Simulation summary

Within WC, the CaPd$_2$InGa (100) surface (space group P4/nmm) (8.7 Å thick layer) is found to have an electronic DOS in a window of about ±0.2 eV centered on the Fermi energy of 0.500 states/eV per atom.
Within r²SCAN+SOC, the AgCuIn$_2$Bi$_2$ (110) surface (space group F222) (9.7 Å thick layer) is found to have a vacuum work function of 4.13 eV.
Bismuth incorporated on the tellurium sublattice (Bi$_\text{Te}$) in Pb$_4$Se$_3$Te (space group P4/mmm) (1-in-4 replacement) was studied in HSE12 (remark: doubtful), where its total magnetization of the cell equals 0.000 Bohr magnetons and its largest single-site spin moment (m$_{max}$) equals 0.000 Bohr magnetons.
The neutral fluorine vacancy (V$_\text{F}$) in Li$_2$CrO$_2$F (space group P$\bar{3}$m1) (24-site supercell, all Δμ = 0 relative to the elemental phases) was studied in PBEsol (remark: not the ground state), where its ΔE$_f$ equals 6.59 eV.